*CH3C(CH2)OH → *CH3C(CH)OH + *H on the Ni/Si-terminated NiSi(111) facet was studied in rev-vdW-DF2, where its C-H separation at the saddle point for the dissociating bond equals 1.49 Å, its imaginary frequency of the transition state (magnitude, rigid slab) equals 955 cm⁻¹, its Bader charge on the adsorbate in the transition state (net) equals -0.62 e and its zero-point energy contribution to the forward activation barrier equals -0.17 eV.

Within RPBE on rescaled rev-vdW-DF2 geometries, H penetration into Cu(111) (2.0 H nm⁻², initial state: lowest-energy site ≤ 2.15 Å deep, final state: lowest-energy site 2.15–4.3 Å deep) is found to have an overall activation energy (no ZPE) of 0.33 eV.

XeF2 adsorbed on amorphous Si3N4 with 4.3 NH2 and 4.3 NH per nm² (coverage 0.86 per nm², intact) was studied in r²SCAN+rVV10 (remark: not checked against measurements; one small patch, and a learned potential made the glass; the surface is metastable, as it has a lower form; at best metastable, as a reacted form is lower in r2SCAN+rVV10), where its energy of adsorption, negative when adsorption is favorable equals -0.50 eV.

the gas-phase reaction PdI2 → PdI + I was studied in a collision-limit estimate on ωB97M-V//PBE0-D3(BJ) (remark: not checked against measurements; unsure, as CCSD(T) disagrees), where its maximum possible log10 k∞ at 200 °C, k∞ in s⁻¹ equals 0.5, its maximum possible log10 k∞ at 300 °C, k∞ in s⁻¹ equals 3.2 and its maximum possible log10 k∞ at 400 °C, k∞ in s⁻¹ equals 5.0.

MoCl5* + SiI3* → MoCl4* + SiClI3* on tetragonal MoSi2(112) (Si termination) was studied in rev-vdW-DF2 (remark: this method missed its lab check; close to its periodic image, so may depend on the cell's size; a much lower path may exist; only an estimate, as no saddle converged; further bonds break past the saddle), where its reaction barrier referenced to the separately adsorbed reactants equals 1.15 eV.

the reaction TiCpCl* → Ti(Cp)* + Cl* on Al-terminated γ-TiAl(110) was studied in RPBE//rev-vdW-DF2 (remark: may include the slab's own magnetism), where its activation barrier relative to the adsorbed reactant equals 0.43 eV.

Within ωB97M-V//r²SCAN+rVV10, AlMe3 adsorbed on bare amorphous Al2O3 (coverage 0.90 per nm², reacted: split into AlC2H6 (on Al and O) and CH3 (on Al), 1 Al-C bond opened) (remark: not checked against measurements; one small patch, and a learned potential made the glass; counts from the monomer, though the vapour can be largely dimers; other products may be lower) is found to have an energy of reactive adsorption from the gas phase, negative for exothermic adsorption of -3.11 eV.

Within rev-vdW-DF2//r²SCAN+rVV10, the reaction Ga(CH3)3(g) → Ga(CH3)2* + CH3* (dissociative adsorption; Ga(CH3)2 goes to the N rest atom and CH3 to the Al adatom) at an adatom and the nearest rest atom (bare Al and bare N) on AlN (000-1) surface, 2×2, Al adatoms, otherwise adsorbate-free (1.00 nm² slab cell) (remark: not checked against measurements) is found to have an adsorption energy prior to reaction, negative for binding of -2.49 eV and an energy of the product relative to the separated reactants of -3.18 eV.